At the r2SCAN level, the (112̄0) surface of hexagonal LaZnSi [P6₃/mmc, No. 194] (8.3 Å film) shows a density of states within about 0.2 eV of the Fermi level of 0.629 states/eV per atom.

According to r2SCAN, a (001)-oriented film of LaPdGe₂ (about 9 Å thick, with Y for the outermost La) has a density of states within about 0.2 eV of the Fermi level of 0.457 states/eV per atom.

At the HSE06+D3(BJ) level, trigonal Hf₂Ti₂SSe₇ [P3m1, No. 156] shows a formation energy of -1.43 eV/atom.

According to r2SCAN, Ni substituting for Pt in PtTe2 [P-3m1] (1 in 9) has a density of states within about 0.4 eV of the Fermi level of 0.367 states/eV per atom.

At the PBEsol level, monoclinic Ca₂LaYIr₂Zn₂ [C2, No. 5] shows a volume of 22.9 Å³/atom.

According to r2SCAN, a (001)-oriented film of Rh₄Pd (about 14 Å thick ({110} on the underlying cubic axes), with Ir for the outermost Rh) has a density of states within about 0.2 eV of the Fermi level of 1.527 states/eV per atom.

According to r2SCAN+SOC, the (100) surface of tetragonal BeCu₂Br₄ [I4̄2m, No. 121] (14.0 Å film) (remark: doubtful: it includes the strain energy of another functional's geometry) has a surface energy of 0.14 J/m2.

At the r2SCAN level, the (110) surface of Ba8Pt3Pd2 [C2/m] (15.3 Å film) shows a surface energy of 0.45 J/m2.

According to r2SCAN, L12 NbIr₃ has a density of states within about 0.4 eV of the Fermi level of 0.387 states/eV per atom.

According to PBEsol, P at the Te position in tetragonal Zr₃Te [P4/mmm, No. 123] (1 in 8) has a density of states within about 0.4 eV of the Fermi level of 0.898 states/eV per atom.

At the r2SCAN level, the (101̄0) surface of hexagonal AuCu₅ [P6̄2m, No. 189] (7.8 Å film) shows a surface energy of 1.64 J/m2.

According to HSE06, the (101) surface of HfTa4Si3 [I4/mcm] (4.5 Å film) has a density of states within about 0.2 eV of the Fermi level of 0.393 states/eV per atom.